Calculated properties

gaseous Cr(C6H6)(CO)2⁺, quartet, cation of: (benzene)dicarbonylchromium; ωB97M-V//ωB97X-D3(BJ); electronic energy of the sextet relative to the quartet: 0.30 eV